First-principles data

Within r2SCAN meta-GGA, the 11 O atoms (those within 4 Å of the defect) at an O vacancy holding one H (charge +1; as H on metal; the missing O was bonded to 4 In; nearest metals In at 2.2 Å, In at 2.2 Å, In at 2.5 Å, In at 2.6 Å and Ga at 3.6 Å) in indium gallium oxide (amorphous, 2 In per 1 Ga) (remark: not checked against measurements; a learned potential made the glass; without the cell's charged background, about 0.2 eV higher per unit of positive charge) is found to have an average initial-state O 1s BE shift vs. the same atoms in the defect-free cell of 0.14 eV.
Within rev-vdW-DF2, the elementary step cyclo[CCHCH2CHCHCHCHCH]* → cyclo[CCCH2CHCHCHCHCH]* + H* on the Al/Cu-terminated θ-CuAl2(101) surface is found to have a C-H bond length in the transition state (breaking bond) of 1.66 Å, an abs(ν_imag) at the TS, rigid slab of 1169 1/cm, a Bader charge on the adsorbate in the transition state (net) of -2.08 e and a ZPE correction to the forward barrier of -0.19 eV.
Within PBEsol on HSE06 geometries, Ag on Ti's site in tetragonal SrTiO3 (I4/mcm) (charge 0, spin 1/2, about C1 symmetry, nucleus: O with 1 Ti at 1.85 Å, 1 Ag at 2.11 Å and 2 Sr at 2.58 to 2.64 Å, 2.11 Å from the atom with the most spin) (remark: this charge is never the stable one; some of the distortion may be the host's own) is found to have an isotropic ¹⁷O hyperfine constant A_iso of -67.5 MHz, a ¹⁷O anisotropic hfi parameter (A∥ − a)/2 of -28.1 MHz, a quadrupolar coupling constant χ of oxygen-17 of -3.97 MHz and a spin-up minus spin-down electron count in the atom's Voronoi cell of 0.179 electrons.
C-doped InAlP2 (P4̅m2), 1.56% C_P, 3.4×10²⁰ cm⁻³ (ordered alloy supercell, periodic charge-neutral doping, pristine r2SCAN lattice constants, SOC not included) was studied in LAK on r²SCAN geometries (remark: the same calculation in HSE06 missed its lab check), where its optical effective mass of the valence-band holes equals 0.650 m_e and its intraband plasma frequency equals 0.850 eV.
Within r²SCAN+rVV10, one Zn atom on free-standing monolayer 1H-MoTe2 with one Mo vacancy (where it lands) (remark: this method missed its lab check) is found to have a normal distance to the central plane of the 2D layer of 3.51 Å.
Within r²SCAN on HSE06 geometries, a vacancy–vacancy defect pair (V_{O}–V_{O}) in zircon-type ZrSiO4 (charge -3, spin 1/2, about C1 symmetry, nucleus: O with 1 Si at 1.70 Å and 2 Zr at 2.10 to 2.20 Å, 3.8 Å from the atom with the most spin) (remark: the sign means little, as η is near 1) is found to have a quadrupolar coupling constant χ of oxygen-17 of -2.36 MHz.
An ordered monolayer of the aminosilane C14H16F17NSi (O-H* + R-SiMe2(NMe2) → O-SiMe2R* + HNMe2, R = 1H,1H,2H,2H-perfluorodecyl) on hydroxylated α-Al2O3(1-102), with 4.1 terminal OH and 4.1 bridging OH per nm² (2.05 molecules per nm², 1 per cell) was studied in optB88-vdW on rev-vdW-DF2 geometries (remark: not checked against measurements), where its SAM formation energy per molecule vs the unfunctionalized surface and gas-phase precursor (negative if exothermic) equals -2.09 eV.
A Zn atom (bonded to 4 O; 2.21 Å from the defect) at an O vacancy (charge +2; the missing O was bonded to 1 In and 3 Zn; nearest metals Zn at 2.2 Å, Zn at 2.2 Å, Zn at 2.3 Å, In at 2.4 Å and Zn at 3.0 Å) in amorphous indium gallium zinc oxide with an atomic ratio of In:Ga:Zn = 1:3:6 was studied in LAK on r²SCAN geometries (remark: such values missed their lab check; a learned potential made the glass; includes a lasting rearrangement of the glass), where its ⁶⁷Zn C_Q equals 26.9 MHz.
A C atom (in C2H3O2; bonded to 2 O and C, and to C of the surface) of reacted acetic acid (split into C2H3O2 (on C) and H (on C)) on bare diamond(100), with symmetric dimers (2×1) (coverage 0.99 × 10¹⁴ cm⁻²) was studied in r²SCAN ΔSCF on r²SCAN+rVV10 geometries (remark: other products may be lower), where its EB(C 1s) (adsorbate-free surface E_vac = 0, calibrated to one experimental line) equals 293.17 eV, its carbon 1s core-electron binding energy shift (ΔCEBE) from the same level in the substrate equals 2.22 eV, its C 1s XPS shift due to initial-state effects, measured from the substrate's own peak equals 1.69 eV and its screening component of the substrate-referenced carbon 1s binding-energy shift equals 0.53 eV.
Si-terminated tetragonal WSi2(112) with subsurface interstitial N (weakest-bound of 8 N_ads per cell (9.7 nm⁻²) taken to its lowest-energy N_sub site ≤ 2.15 Å deep, the rest remaining N_ads) was studied in rev-vdW-DF2 (remark: the layer reconstructs the surface, and other reconstructions may be lower), where its maximum displacement d_max of any host atom in response to all N in the supercell equals 1.76 Å and its lattice distortion energy of the host per cell, induced by all N atoms together equals 6.41 eV.
Within HISS, a regular Si–Si bond with a single additional O atom, near the SiO2/Si-strained Si0.75Ge0.25(001) interface (depth in Si0.75Ge0.25 = 1.6 Å, relative to interface 1) (remark: one site in one model; shallow levels aren't counted) is found to have a stable charge state across the Si0.75Ge0.25 band gap of 0.00 e.
Within harmonic transition-state theory on rev-vdW-DF2, the reaction CH3NCH2* → CH3NCH* + H* on Al-terminated D023-ZrAl3(110) (remark: this method missed its lab check on barriers) is found to have a log10(kf/s⁻¹) at 200 °C of 7.5, a log10(kf/s⁻¹) at 300 °C of 8.5, a log10(kf/s⁻¹) at 400 °C of 9.2, a log10 of the backward rate constant in site⁻¹ s⁻¹ at 300 °C and unit coverages of 5.3 and a base-10 logarithm of the reactive sticking coefficient at 300 °C of 0.0.
Within r²SCAN+rVV10, one C atom on free-standing monolayer 1H-WS2 with two S vacancies, one in each face and as close as they can be (in its as-landed position) is found to have a d⊥ from the sheet midplane of 0.69 Å, a Bader charge on C of -1.27 e, a site-projected magnetic moment of C inside its PAW sphere of 0.00 Bohr magnetons, a shortest distance between the guest C and the W atoms of the sheet of 1.97 Å, a maximum displacement of the membrane atoms of 0.21 Å and a total spin magnetic moment of 0.00 Bohr magnetons.
Sr on Hf's site in HfZrO4 (Pc) (net spin 1 μB at charge -1 and 0 μB at charge -2) was studied in DD-r²SCAN (remark: one charge is never the lowest (negative U); such values missed their lab check), where its effective mode energy in charge state -1, one-dimensional -1/-2 configuration coordinate equals 32 meV, its E_rel (q = -2, from the q = -1 geometry) equals 1.69 eV, its dimensionless Huang–Rhys coupling constant S for the defect relaxing in charge state -2 from its charge -1 geometry equals 46, its effective mode energy in charge state -2, one-dimensional -1/-2 configuration coordinate equals 33 meV and its spectral width of the emission at T = 0 K (e⁻ capture, initial q = -1) equals 0.65 eV.
the reaction Ir(acac)(CO)2* → Ir(CH3C(O)CC(CH3)O)(CO)2* + H* on Ir(211) precovered with 7.7 O per nm² (1.82 nm² cell, acac: acetylacetonate) was studied in r²SCAN+rVV10//rev-vdW-DF2 (remark: the same calculation in rev-vdW-DF2 missed its lab check on clean surfaces' barriers; an adsorbed state may be short-lived; it may split as it lands), where its intrinsic activation energy of the surface step, from the adsorbed reactant equals 1.34 eV.
Cu on Nb's site at the 1/2⟨111⟩ screw dislocation in Nb (Im-3m) (Burgers vector 1/2⟨111⟩, line along ⟨111⟩, one defect per 8.5 Å of line) was studied in RPBE on PBEsol geometries (remark: the same calculation in r2SCAN missed its lab check in other metals), where its dislocation binding energy Eb (Eb > 0 means attraction) equals 0.11 eV.
A Zn atom (bonded to 4 O; 2.59 Å from the defect) at interstitial H (charge -1; as H on metal; nearest metals Ga at 1.8 Å, In at 2.1 Å, Ga at 2.5 Å, Zn at 2.6 Å and Ga at 2.6 Å) in amorphous In-Ga-Zn oxide (In:Ga:Zn = 1:3:2) was studied in r2SCAN meta-GGA (remark: not checked against measurements; a learned potential made the glass; usually not the lowest form at this charge; without the cell's charged background, about 0.2 eV higher per unit of positive charge; with the core hole its sign may differ), where its Zn 1s binding energy shift without final-state effects, relative to the Zn average in the defect-free film equals -0.50 eV and its initial-state Zn 1s core-level binding energy shift relative to the same atom in the defect-free structure equals -0.11 eV.
CHNH* → CH* + NH* on Al(CH3)-precovered (5.3 nm⁻²) Al/Ni-terminated NiAl(110) (in-plane cell area 0.94 nm²) was studied in harmonic transition-state theory on optB88-vdW//rev-vdW-DF2 (remark: the same calculation in rev-vdW-DF2 missed its lab check on clean surfaces' barriers; an adsorbed state may be short-lived), where its log10 of the backward rate constant in site⁻¹ s⁻¹ at 300 °C and unit coverages equals 1.2.
cobalt substituted on a Ti site at the CSL interface between C54-type TiSi2(001) and Ta-terminated WC-type TaN(0001) (area per solute 1.38 nm², commensurate at 7:19 surface cells, twist angle of 4.2°, in-plane strains of -1.2% and -1.8% in TaN, lattice axes labelled a < b < c) was studied in GGA-PBEsol (remark: not checked against measurements; an idealized interface, with no sites tried inside the TaN; may depend strongly on the coverage), where its segregation energy at the most stable site, relative to a substitutional site in bulk TiSi2 (negative = favorable segregation) equals -1.30 eV.
The etch step (*Ge)(*GeH)2Ge(NH2) + HCl(g) → (*Ge)(*GeH)GeCl(NH2) + *GeH2 (HCl breaking the Ge-Ge chain bond) on Ge(110), with one H on each top Ge atom (1.36 nm² cell) was studied in rev-vdW-DF2//r²SCAN+rVV10 (remark: not checked against measurements; a proton is already shared or passed in the adsorbed state), where its initial-state adsorption energy Ead (negative for binding) equals -0.68 eV.
the Σ = 5 (210) symmetric tilt boundary about [001] in fcc copper decorated with substitutional manganese (boundary decorated with one Mn atom per 0.14 nm², elongated along its normal at 0 K with the cross-section held fixed, bicrystal cell of 30 sites, smallest width 3.6 Å, interboundary distance 12 Å, strain computed from the undecorated bicrystal's length) was studied in r2SCAN meta-GGA, where its length of the Cu–Cu bond that lengthens most under the load, at 0% strain equals 2.33 Å and its centre-to-nearest-nucleus radius of the biggest void at 0% elongation equals 2.0 Å.
Within r2SCAN meta-GGA, an added hydrogen atom in amorphous W64B20N16 (one simulation cell, energetically preferred site, three W atoms at 1.87, 1.95 and 1.95 Å, ZPE neglected) (remark: not checked against measurements; a learned potential made the glass) is found to have a solution energy per atom at the energetically most favourable site, relative to H2(g) of -0.09 eV.
Within harmonic transition-state theory on RPBE//rev-vdW-DF2, SiH3N(CH3)2* → N(CH3)2* + SiH3* on Cl-precovered, Si-terminated Mo3Si(110) (8.9 Cl/nm²) (in-plane cell area 1.35 nm²) (remark: the surface itself rearranges; the layer rearranges into a higher form than its reference, and a lower one may exist; may be too fast, as any rise to the separated fragments isn't counted; the reactant is unbound in this method, so this means little) is found to have a log10(kf/s⁻¹) at 200 °C of -37.7, a log10(kf/s⁻¹) at 300 °C of -29.5 and a log10(kf/s⁻¹) at 400 °C of -23.7.
a 3-atom Pt cluster on monolayer 1T-PtSe2 (unreacted with the surface) was studied in r²SCAN+rVV10 (remark: this method missed its lab check; rests on an intact structure that is metastable against reacting with the surface), where its ΔE(upright or heaped − flat-lying) equals 0.19 eV.